First-principles data

Calculations on an O vacancy near the interface of SiO2 on the (0001) and (000-1) faces of 4H-SiC (2.6 Å into the amorphous SiO2 from interface 1, the Si face, (0001), of 4H-SiC against SiO2, at a site bonded to 2 Si, Fermi level at the VBM of 4H-SiC, against O2 molecules) with r2SCAN (remark: one site in one model; not checked against measurements) yield an E_form(q = 0) of 5.55 eV.

With r2SCAN+rVV10, we obtain for an O dangling bond (backed by three Hf) near the interface of amorphous HfO2 on monolayer MoS2 (2.0 Å into the amorphous HfO2 from interface 1, Fermi level at the VBM of monolayer MoS2, against H2 molecules) (remark: one site in one model; not checked against measurements) a defect formation energy at charge -1, measured from the H-passivated configuration of the site of 2.26 eV.

With r2SCAN+rVV10, we obtain for wurtzite AlN with Zn on 25% of the cation sites and Ge on 25% of the cation sites (stress-free, one quasi-random Al24Zn12Ge12N48 cell, single domain) (remark: this method missed its lab check) a piezoelectric tensor component d33 of 3.4 pm/V, a piezoelectric tensor component d31 of -1.6 pm/V, a piezoelectric tensor component d15 of -3.3 pm/V and a film piezoelectric modulus d33,f under substrate clamping, along c of 2.52 pm/V.

With RPBE//r2SCAN+rVV10, we obtain for the removal of one surface atom as Mo(g) on initially clean Mo(110) after adsorption of 21.5 H atoms per nm² (0.84 nm² supercell) (remark: not checked against measurements; an upper bound) an energy required for removal at the least strongly held site found, any ligands being taken from the surface of 5.81 eV.

With RPBE//rev-vdW-DF2, we obtain for the reaction Co(CH3CH(CH2)CH3)(tmeda)Cl* → Co(tmeda)Cl* + CH3CH(CH2)CH3* on Al/Co-terminated CoAl(110) (tmeda: tetramethylethylenediamine) (remark: a bond is so stretched that an adsorbate may be little more than its pieces; the barrier may be far too high, as the path may not begin at the reactant's lowest pose) an activation energy (Ea) relative to the adsorbed reactant state of 0.50 eV.

With r2SCAN+rVV10, we obtain for the etch step (*Si)2(*SiF)Si• + PF5(g) → (*Si)2(*SiF)SiF + PF4(g) (the dangling bond taking F from PF5) on Si(100)-(2×1):F with one F on each dimer atom (1.18 nm² supercell) a reaction ZPE change, ΔZPE_rxn (separated products minus separated reactants) of -0.06 eV.

Calculations on the reaction N-H* + HfCp2Me2 → N-Hf(C5H5)2Me* + CH4 (HfCp2Me2 = bis(cyclopentadienyl)dimethylhafnium) at a full inhibitor layer of acetic acid (bound by AcOH + NH2* → C2H3O2* + NH3; 4.3 per nm²), less one molecule per cell, on amorphous Si3N4 with surface densities of 4.3 NH2 and 4.3 NH per nm² (surface cell area 1.16 nm²) with optB88-vdW//r2SCAN+rVV10 (remark: not checked against measurements; its edge-sharing tetrahedra may be unusually reactive; one patch of a glass that a learned potential made; the slab has a lower form) yield a transition-state level, with the zero of energy at the separated reactants of 0.51 eV, a transition-state energy relative to the adsorbed state of 1.64 eV, a transition-state destabilization by the inhibitor (positive if raised), inhibited minus uninhibited surface at their respective best sites of 0.55 eV, a ΔE_rxn (separated reactants → adsorbed products) of -1.63 eV and a ΔE_rxn (separated reactants → separated products) of -1.40 eV.

Calculations on an In atom (neighbours O at 2.05, 2.16, 2.20, 2.21, 2.28 and 2.30 Å; nearest metal Zn at 2.73 Å; 4.7 Å from the defect) at an O vacancy (charge +1; the missing O was bonded to 1 In, 1 Ga and 2 Zn; nearest metals Ga at 1.7 Å, In at 2.4 Å, Zn at 2.4 Å, Zn at 2.9 Å and Zn at 3.4 Å) in amorphous phase of InGaZnO4 (270 K/ps quench) with r2SCAN (remark: not checked against measurements; a learned potential made the glass; the structure isn't a minimum in HSE06; this method's Ga and In couplings were 30 to 70% too small in two measured radicals; the isotropic part lacks core polarization; this form is never the stable one in HSE06) yield an isotropic ¹¹⁵In HFCC of 34.4 MHz, a smallest-magnitude principal value of the ¹¹⁵In hyperfine tensor of 32.7 MHz, an intermediate-magnitude principal value of the ¹¹⁵In hyperfine tensor of 32.8 MHz and an A_max(¹¹⁵In) (hyperfine principal value of largest magnitude) of 37.7 MHz.

With PBEsol, we obtain for V on W(110) in pseudomorphic registry (remark: the same calculation in r2SCAN+rVV10 missed its lab check on wetting; the program warned about an electronic state) an Eb per atom at 1 ML vs. free atoms (positive = bound) of 6.29 eV.

With detailed balance with unit sticking on r2SCAN+rVV10//rev-vdW-DF2, we obtain for CH3CH(CH3)NCCH2 adsorbate on CoSi2(111), Si-terminated (remark: the same calculation in rev-vdW-DF2 missed its lab check on binding energies) a log10 of the rate constant for desorption in s⁻¹ at 200 °C of -10.0, a log10 of the rate constant for desorption in s⁻¹ at 300 °C of -4.9 and a log10 of the rate constant for desorption in s⁻¹ at 400 °C of -1.3.

With r2SCAN, we obtain for Ba-substituted polar orthorhombic ZrO2 with Ba on 3.12% of cation sites and 1.56% of the O sites vacant to compensate it (Zr31BaO63 SQS supercell, one configuration, matched to the polar phase's (001) plane at +2% biaxial strain, own lowest-energy orientation) (remark: not checked against measurements) a relative energy with respect to the ferroelectric Pca2_1 film of -14.7 meV per formula unit.

Calculations on an O atom (bonded to 2 In and 1 Ga; 3.38 Å from the defect) at an O vacancy holding one H (charge -1; as H on metal; the missing O was bonded to 2 In and 1 Ga; nearest metals In at 1.8 Å, In at 2.1 Å, Ga at 2.1 Å, In at 3.7 Å and Ga at 3.7 Å) in non-crystalline In-Ga oxide of metal composition In:Ga = 1:1 with LAK on r2SCAN geometries (remark: such values missed their lab check; a learned potential made the glass; metals trap two of the electrons, and in HSE06 such forms are almost never as stable as charge +1) yield a ¹⁷O quadrupole coupling C_Q (eQV_zz/h) of 4.27 MHz.

With r2SCAN+rVV10//rev-vdW-DF2, we obtain for cyclo[CH(SiH2)CHCHCHCH]* decomposition to adsorbed cyclopentadienyl and SiH2* over Ni-terminated δ-Ni2Si(100) (indexed with b < a < c) (remark: the same calculation in rev-vdW-DF2 missed its lab check; no saddle, as the path falls straight to the products) an activation energy along the proposed path, from the adsorbed reactant of 0.67 eV.

With rev-vdW-DF2//r2SCAN+rVV10, we obtain for In(acac)3 adsorbed on fluorinated bixbyite In2O3(111), with 10.1 F per nm² (adsorbed as the whole molecule, 0.56 per square nanometre) (remark: not checked against measurements; partly dissociated, with a bond stretched by over 18%; one of several forms of this termination) an adsorption energy, negative when adsorption is favourable of -1.85 eV.

Calculations on an O atom (bonded to 2 Ga and 1 Zn; 2.80 Å from the defect) at an O vacancy holding one H (charge -1; as H on metal; the missing O was bonded to 1 In and 2 Ga; nearest metals Ga at 1.8 Å, Ga at 2.0 Å, Ga at 2.8 Å, In at 3.0 Å and Zn at 3.3 Å) in amorphous In-Ga-Zn oxide (In:Ga:Zn = 1:3:2) with LAK on r2SCAN geometries (remark: such values missed their lab check; a learned potential made the glass; metals trap two of the electrons, and in HSE06 such forms are almost never as stable as charge +1; includes a lasting rearrangement of the glass) yield a ¹⁷O quadrupole coupling C_Q (eQV_zz/h) of 3.74 MHz.

With RPBE//rev-vdW-DF2, we obtain for the reaction Pt(MeCp)* → Pt* + (MeCp)* on Si-terminated PtSi(011) (axes b < a < c) (remark: this method puts whole depositions too far uphill) a reaction energy E_rxn, non-interacting separate adsorbates of 0.35 eV.

With r2SCAN, we obtain for Ir replacing Zr in baddeleyite (zirconium dioxide) (charge-state-specific ground-state geometry) (remark: not checked against measurements) a relaxation volume (charge state -1, electron reservoir at the VBM) of 1.7 Å3, a defect relaxation volume in charge state -1 at EF = E_CBM of 1.5 Å3, a rate of change of the formation energy with equibiaxial tensile strain in (001), charge -1, Fermi level at the top of the valence band of 31 meV/% and a dE_f/dε (uniaxial stress ∥ [100], tensile ε > 0, q = -1, EF = E_VBM) of -54 meV/%.

With PBEsol, we obtain for the band of the Hf-O stretch of OH bonded to Hf and Zn (mixed with the skeletal bend at Zn bonded to C and two O; one mode per cell) at the reacting site after the step O-H* + ZnEt2 → O-ZnEt* + C2H6 on HfO2(-111) (monoclinic, hydroxylated, terminal OH 2.3/nm², bridging OH 2.3/nm²) (1.3 nm² surface cell) (remark: not checked against measurements; the product may have lower forms) an integrated IR absorption intensity per cell, polarised along the surface normal of 15 km/mol.

Calculations on the reaction SiH2Cl2(g) → SiH2Cl* + Cl* (dissociative adsorption) at the two atoms of one dimer (bare Si and bare Si) on otherwise H-covered Si(001)-2×1, with one Sb atom just under the site (2.36 nm² cell) with transition-state theory on HSE06-D3(BJ)//r2SCAN+rVV10 (remark: r2SCAN+rVV10 missed its lab check on barriers) yield a log10 of the reaction rate per free site in s⁻¹ from the gas at 1 Torr and 400 °C of 2.1, a log10 of the reaction rate per free site in s⁻¹ from the gas at 1 Torr and 600 °C of 2.0, a log10 of the reaction rate per free site in s⁻¹ from the gas at 1 Torr and 800 °C of 1.9, a log10 of the reaction rate per free site in s⁻¹ from the gas at 1 Torr and 1000 °C of 2.0, a log10 of the surface reaction rate constant in s⁻¹, starting from the adsorbed state, at 400 °C of 9.1 and a log10 of the surface reaction rate constant in s⁻¹, starting from the adsorbed state, at 600 °C of 9.7.

With transition-state theory on rev-vdW-DF2//r2SCAN+rVV10, we obtain for H2O adsorbed on a full inhibitor layer of (dimethylamino)trimethylsilane (bound by SiMe3(NMe2) + H* → SiC3H9* + C2H7N; 2.7 per nm²) on amorphous Al2O3 with 7.2 OH per nm² (1.11 nm² cell, gas at 10 Pa) (remark: r2SCAN+rVV10 missed its lab check on layers' densities and losses; one patch of a glass that a learned potential made; the slab has a lower form) a log10 of the equilibrium fractional coverage by the intact molecule at 250 °C, ignoring reactions of -5.8.

Calculations on Be_i in amorphous Si3N4 (EF = Eg/2 above the VBM) with HSE06 on r2SCAN geometries (remark: not checked against measurements; a learned potential made the glass; no lower charge was tried; the guest binds to a flaw of the glass in some cells) yield a charge state with the lowest formation energy of 2 e.

Calculations on the aqueous equilibrium [TiO(OH)4]²⁻ + C4H6O6 ⇌ [Ti(C4H3O6)(OH)3(H2O)]²⁻ + H2O (ligand, in any protonation state: L-tartrate) with r2SCAN-D4/SMD//B3LYP-D4 with 12 explicit outer waters (remark: not checked against measurements, and ωB97M-V/SMD's mean absolute error on binding constants is 1.8 log units) yield a log10(Keq) at T = 25 °C of 18.4.

Calculations on an isolated He⁰–Si⁰ atom pair (zero of energy at infinitely separated atoms, lowest electronic state obtained) with scalar-relativistic MP2 (remark: not checked against measurements) yield a two-body interaction energy at 1.2 Å separation of 3.695 eV, a two-body interaction energy at 1.3 Å separation of 2.520 eV, a two-body interaction energy at 1.4 Å separation of 1.784 eV, a two-body interaction energy at 1.5 Å separation of 1.301 eV, a two-body interaction energy at 1.6 Å separation of 0.966 eV and a two-body interaction energy at 1.8 Å separation of 0.539 eV.

With HSE06, we obtain for vacant O site near the boundary between non-crystalline Al2O3 and non-crystalline InGaZn4O7 (interface 2, depth 0.2 Å into a-InGaZn4O7, CN(Al) = 1, CN(In) = 1, CN(Zn) = 1) (remark: one site in one model; one charge is only metastable; the glass itself may hold the carrier; a lower structure may be missing; this method missed its lab check; includes rebonding) an energy of the vertical +1 → +2 charge transition level measured from the valence band edge of amorphous InGaZn4O7 of 1.74 eV, an ionic relaxation energy in charge state +2 after a vertical transition from charge state +1 of 0.97 eV and a ΔQ between the relaxed geometries of charge states +2 and +1 of 4.6 amu^½ Å.

With DD-PBE0 on HSE06 geometries, we obtain for C on O's site in beta-Ga2O3 (space group C2/m) (charge +3, spin 1/2, on the O site with 3 Ga at a mean 1.91 Å, about C1 symmetry, nucleus: Ga with 4 O at 1.79 to 1.94 Å, 2.67 Å from the atom with the most spin) (remark: this charge is never the stable one) a ⁶⁹Ga nuclear quadrupole coupling eQV_zz/h of 37.4 MHz and a Voronoi spin population of the atom of 0.008 electrons.

With r2SCAN+rVV10, we obtain for the etch step *Ir + *OH + HCl(g) → *Ir-Cl + H2O(g) (HCl turning OH into H2O; once the site has reacted with 1 HCl) on clean IrO2(110) surface (1.20 nm² supercell) a reaction ZPE change, ΔZPE_rxn (separated products minus separated reactants) of 0.00 eV.

Calculations on the reaction Al(N(CH3)2)(acac)* → Al(N(CH3)2)* + acac* on Al-terminated θ-CuAl2(001) (acac: acetylacetonate) with RPBE//rev-vdW-DF2 (remark: DFT didn't follow the whole path) yield an activation energy (Ea) relative to the adsorbed reactant state of 1.21 eV.

Calculations on hexagonal yttrium platinum arsenide (YPtAs) (space group #194) (relaxed using the r2SCAN functional) with r2SCAN+SOC + Boltzmann transport with a constant mean free path (remark: not checked against measurements) yield a three-axis-averaged transverse orbital Δρ/ρ(0) at Bℓ = 100 T nm (ℓ the mean free path) of 0.73 %, a three-axis-averaged transverse orbital Δρ/ρ(0) at Bℓ = 1000 T nm (ℓ the mean free path) of 23 %, a relative resistivity change from orbital motion in a longitudinal magnetic field, averaged over three axes at Bℓ = 100 T nm of 0.22 % and a relative resistivity change from orbital motion in a longitudinal magnetic field, averaged over three axes at Bℓ = 1000 T nm of 5.8 %.

With transition-state theory on rev-vdW-DF2//r2SCAN+rVV10, we obtain for the reaction O-H* + SiH3Me → O-SiH2Me* + H2 (SiH3Me = methylsilane) on methylated a-SiO2 slab modeling SiOCH, bearing 2.8 Si-CH3 groups and 1.4 OH groups per nm² (in-plane cell area 1.45 nm², pressure of the gas 10 Pa) (remark: not checked against measurements; one patch of a glass that a learned potential made; the slab may have a lower form) a log10 of the first-order rate constant for desorption of the gaseous product in s⁻¹ at 250 °C of 12.6.

With r2SCAN, we obtain for Ca+Hf co-substituted rocksalt AlN (cation-site fractions: 12.5% Ca, 12.5% Hf) (fully relaxed, single Al36Ca6Hf6N48 SQS) (remark: the same calculation in r2SCAN+rVV10 missed its lab check) an energy above the wurtzite phase of 285.8 meV per formula unit.

Calculations on a vacancy of Hf in HfSiO4 (space group I41/amd) (in its lowest form at each charge) with HSE06 (remark: a doubtful state; not checked against measurements) yield a minimum principal component of the elastic dipole tensor, charge state -4, Fermi level at the valence band maximum (positive for expansion) of 18.2 eV, an intermediate principal value of the elastic dipole tensor (positive = expansive) for charge state -4, Fermi level at the VBM of 18.2 eV and a most positive principal value of the elastic dipole tensor for charge state -4, Fermi level pinned at the VBM (positive for an expansive defect) of 27.9 eV.

Calculations on CH2OH* dissociation to CHOH* + H* on the IrAl(110) surface exposing both Al and Ir with harmonic transition-state theory on optB88-vdW//rev-vdW-DF2 (remark: the same calculation in rev-vdW-DF2 missed its lab check on barriers) yield a log10(kf/s⁻¹) at 200 °C of 6.1, a log10(kf/s⁻¹) at 300 °C of 7.2, a log10(kf/s⁻¹) at 400 °C of 8.0 and a log10 kb (s⁻¹ per site, unit coverages) at 300 °C of 3.8.